crystal, space group, case, method, remark, result
monoclinic intermetallic La₄Fe₄AlGa, C2, -, r²SCAN, -, net magnetic moment μ 0.8 μ_B/atom
trigonal sodium lithium scandium sulfide (NaLiSc₂S₄), P3m1, "-4.5% biaxial strain in the (0001) plane, other dimensions held", r²SCAN, doubtful: the cell may not be fully relaxed, electron band mass 0.66 m0
triclinic C₂₈H₁₄Cl₂N₄, P1̄, "+2.25% biaxial strain in the (001) plane, other dimensions held", rev-vdW-DF2, -, "strain energy 0.801 meV per atom; average in-plane normal stress (+ tensile, − compressive) 0.497 GPa"
monoclinic Sr₂GaSiP, P2₁/m, -, HSE06, -, theoretical band gap 0.5 eV
orthorhombic intermetallic Fe₃Co₂Pt₆Ni, Amm2, -, PET-OMat-S (machine-learned potential), -, lowest zone-center optical phonon frequency (negative if imaginary) 54.64 1/cm
BaHfP2, P4/nmm, -, SOGGA, doubtful: it includes the strain energy of another functional's geometry, heat of formation -1.1 eV per atom
triclinic intermetallic Cu₃AgAl₃, P1, P1 order with 50% unlike pairs, HSE06, -, theoretical band gap 0.0 eV
Nb2AlMo, Fm-3m, -, SevenNet-l3i5 (machine-learned potential), -, bulk modulus B0 190 GPa